[RPBE//rev-vdW-DF2] reaction Mo(CH2CHCH2)Cp(CO)2* → Mo(CH2CHCH2)(CO)2* + (Cp)* on Mo(110) (remark: it probably has a faster way to split; DFT didn't follow the whole path): activation barrier from the adsorbed reactant = 1.63 eV, energy of the transition state relative to the gas-phase reactant = -0.70 eV
[rev-vdW-DF2] cleavage of NH2* into NH* and H* on Ru(0001) with 5.9 NH per nm² preadsorbed, 1.02 nm² cell (remark: this method missed its lab check on clean surfaces' barriers; the layer rearranges into a lower form than its reference; counts from the reactant's rearranged layer): activation barrier from the adsorbed reactant = 0.94 eV
[r2SCAN+rVV10//rev-vdW-DF2] the reaction CCHCHCO* → CHCHC* + CO* on Rh(111) (remark: the same calculation in rev-vdW-DF2 missed its lab check; the slab's lower magnetic state isn't used): activation barrier from the adsorbed reactant = 0.92 eV
[r2SCAN+rVV10//rev-vdW-DF2] the reaction IrH* → Ir* + H* on Ir(111) (remark: the same calculation in rev-vdW-DF2 missed its lab check): activation barrier from the adsorbed reactant = 0.43 eV